DFT results

## ZrTaIr$_{2}$Si$_{2}$ (P2$_{1}$/m, #11), Ge$_{Si}$ center (9-fold site), substituted fraction x = 1/8
MS0 results
density of states within about 0.4 eV of the Fermi energy: 0.459 states/eV per atom

## NbWGe$_{2}$Si$_{2}$ (P4mm, #99), neutral Va$_{Si}$ center (next to 1 Ge, 1 Nb, 4 Si and 4 W), simulation box of 24 atoms
HISS results
density of states within about 0.4 eV of the Fermi energy: 0.283 states/eV per atom